Simulation summary

[r2SCAN meta-GGA] CoGaGe, (110) film, about 10 Å thick (on the ordered crystal's own axes), with Fe for the outermost Co: density of states within about 0.2 eV of the Fermi level = 0.570 states/eV per atom, spin polarisation near the Fermi level = -8.02 %, largest spin moment on one atom = 2.702 μB
[r2SCAN+rVV10] Fe8Ga in I4/mmm, (110) facet, film thickness 17.9 Å: density of states within about 0.2 eV of the Fermi level = 0.609 states/eV per atom, spin polarisation near the Fermi level = -50.93 %, largest spin moment on one atom = 2.990 μB